DFT results

PBEsol run on AgCuIn2Se4 [I-42m] finished: bulk modulus = 59 GPa
WC run on Mg2YSi2 [P4/mmm] finished: formation energy = -0.42 eV/atom
DD-r²SCANH run on Cd2SiO4 [P-3m1] finished: calculated band gap = 4.35 eV
PBEsol run on half-Heusler IrSbTi finished: volume = 19.0 Å³/atom
r²SCAN run on NbPtRu2 [P4/mmm] finished: lowest optical phonon at the zone centre (negative if imaginary) = 125.6 cm⁻¹
CHGNet 0.3.0 (machine-learned potential) run on Cs2F6NaRh [Fm-3m], +3% biaxial strain in the (001) plane finished: volume = 18.1 Å³/atom
r²SCAN+D3(BJ)-ATM run on Ta2Mo3N5 [P-6m2] finished: calculated band gap = 0.00 eV
HSE12 run on GeTiO4 [Cc], -2% biaxial strain in the (100) plane finished: lowest optical phonon at the zone centre (negative if imaginary) = 22.45 cm⁻¹
HSE06 run on F6HfHg [R-3] finished: calculated smallest direct gap = 6.457 eV
HSEsol run on Al2Co3Nb [P4/mmm], at 5 GPa finished: lowest optical phonon at the zone centre (negative if imaginary) = 148.1 cm⁻¹
PBEsol run on As2GePb [I-42d] finished: calculated band gap = 0.00 eV
r²SCAN-L run on HfAlC2 [P4/mmm] finished: density of states within about 0.2 eV of the Fermi level = 0.615 states/eV per atom, mean Fermi velocity = 4.294 10⁵ m/s